1. gaseous Cr(C6H6)⁻, sextet, in loosely held pieces, anion of: (benzene)chromium: B2GP-PLYP-D3(BJ)//ωB97X-D3(BJ) (remark: the quartet is spin-contaminated, so the true gap may differ much) electronic energy of the quartet relative to the sextet 0.83 eV